## CH$_3$CH(ads) → CH$_3$C(ads) + H(ads) on Al-terminated Al$_3$Ti(110)
rev-vdW-DF2 results
remark: this method missed its lab check
forward barrier E$_a$,fwd, referenced to the adsorbed reactant: 0.48 eV

## surface reaction CHCHCHCHCH* → CHCHCCHCH* + H* on the Si-terminated PtSi(011) surface (axes b < a < c)
rev-vdW-DF2 results
remark: not checked against measurements
ΔE of reaction with adsorbates at infinite separation: -0.01 eV

## isolated neutral Li–I atom pair, lowest state identified, atoms colliding head-on, vs. initial relative kinetic energy
scalar-relativistic r2SCAN results
remark: not checked against measurements
turning-point distance for a collision energy of 1000 eV: 0.3396 Å
turning-point distance for a collision energy of 3000 eV: 0.2061 Å

## near-interface oxygen vacancy in a-HfO$_2$/a-In$_3$GaZn$_2$O$_8$, d = 2.9 Å from interface 1 into a-In$_3$GaZn$_2$O$_8$, first shell 2 Ga / 2 In
DFT-HSE06 results
remark: one site in one model
net magnetic moment (spin only) in charge state +2: 0.00 μB
smallest Ga-Ga interatomic distance across the vacant site (charge state +2): 2.99 Å